DFT results

Within GW (G0W0@PBE), antifluorite dilithium telluride (No. 225) is found to have a theoretical Eg of 3.71 eV.